At the r²SCAN+rVV10 level, the band of the antisymmetric Hf-O stretch of O bonded to C and Hf (mixed with the O-C stretch of CH3 bonded to O; one mode per cell) at the reacting site before the step O-H* + O-Hf(OMe)3* → (O)2Hf(OMe)2* + MeOH (earlier: Hf(OMe)4 monomer binds at O-H and loses OMe as MeOH) on SiO$_{2}$ (amorphous, surface OH: 4.1 nm⁻²) (cell covering 1.5 square nanometres) (remark: not checked against measurements; one small patch, and a learned potential made the glass; less sure, as it couples to atoms that were held) shows an integrated IR absorption intensity per cell, polarised along the surface normal of 17 km/mol.